DFT results

derived from perturbation theory for the dielectric response (r2SCAN) predicts that lithium metavanadate (R3c) has a greatest of the three principal refractive indices of 2.44 and a maximum principal value of the vanadium Born effective charge tensor of 6.37 e.

r2SCAN gives LaOsIr2Al2 (Cmmm) a mass density of 12.07 g/cm³, a formation energy ΔE$_{cp}$ relative to the most competing phases of 131 meV atom⁻¹, a cohesive energy E$_{c}$ of 6.26 eV per atom and a DOS(E$_{F}$) of 0.59 per eV per atom.

r2SCAN+D4 gives Nb$_{2}$TeO$_{7}$ (P2$_{1}$/c) a volume of 13 Å^3/atom.

r2SCAN gives Na2Sm2Hg2Tl3 (P-3m1) (remark: 4f levels left out) a calculated bandgap of 0.0 eV.

r2SCAN+D4 predicts that WMo$_{2}$Se$_{6}$ (P-6m2) has a net spin moment of 0.0 μ_B/atom.

r2SCAN+rVV10 gives RhReAs$_{2}$Te$_{2}$ (P2$_{1}$) (remark: without LO-TO splitting) a highest Γ-point phonon frequency of 307 cm^-1.

r2SCAN predicts that ThPtGa (P-62m) has a volume of 21 Å^3/atom.

rev-vdW-DF2 predicts that AuCN (P6mm) has a net spin moment of 0.0 μ_B/atom.

r2SCAN predicts that niobia (C2) has an ε(0) of 36. In experiments on Nb2O5 (amorphous), the static permittivity is 41.4 (ac value).

r2SCAN+rVV10 predicts that matlockite-type calcium hydride bromide has a mass density of 3.47 g/cm³, a formation energy ΔE$_{cp}$ relative to the most competing phases of -44 meV atom⁻¹ and a cohesive energy E$_{c}$ of 3.56 eV per atom. Measurements on it find a density of 3.41 g/cm³ (PbFCl type).

HSE06, of the electrons alone, at long wavelengths predicts that KBiTi$_{2}$O$_{6}$ (R3) has a double refraction of 0.290 and an optical refractive index of 2.002.

HSE06 predicts that SrZnSn$_{2}$O$_{6}$ (R3) has a ΔE$_{f}$ of -1.9 eV per atom.

r2SCAN gives Li$_{2}$CaSi (Pmmn) a maximum zone-center phonon frequency without the nonanalytic correction of 417 cm^-1, a frequency of the lowest-lying optical mode of 115 cm^-1 and a root-mean-square vibrational frequency of 261 cm^-1.

G0W0@r2SCAN predicts that RbPt$_{2}$Se$_{3}$ (R-3m) has a smallest direct quasiparticle gap from G0W0 on top of r2SCAN of 1.75 eV and a difference between the direct and fundamental band gaps (G0W0 from r2SCAN) of 0.00 eV.

HSE06 gives LiCuO$_{2}$ (C2/m) a calculated bandgap of 2.3 eV.

r2SCAN predicts that LiMg$_{2}$Ga$_{2}$ (P4/mbm) has a volume of 19 Å^3/atom.